DFT results

* CaGeF6 (R-3), at T = 300 K: r²SCAN lattice thermal conductivity within one 100 nm grain (a) 1.5 W/(m K), lattice thermal conductivity within one 100 nm grain (b) 1.5 W/(m K), lattice thermal conductivity within one 100 nm grain (c) 1.9 W/(m K)
* Ba2MgF6 (P-3m1), at T = 300 K: r²SCAN lattice thermal conductivity within one 100 nm grain (a) 1.9 W/(m K), lattice thermal conductivity within one 100 nm grain (b) 1.9 W/(m K), lattice thermal conductivity within one 100 nm grain (c) 2.1 W/(m K)
* Cu2GaCrO4 (P-3m1), at T = 300 K: r²SCAN+U lattice thermal conductivity within one 100 nm grain (a) 16 W/(m K), lattice thermal conductivity within one 100 nm grain (b) 16 W/(m K), lattice thermal conductivity within one 100 nm grain (c) 20 W/(m K)
* Hg-1223 (P4/mmm), at T = 600 K: r²SCAN lattice thermal conductivity within one 100 nm grain (a) 2.3 W/(m K), lattice thermal conductivity within one 100 nm grain (b) 2.3 W/(m K), lattice thermal conductivity within one 100 nm grain (c) 0.85 W/(m K)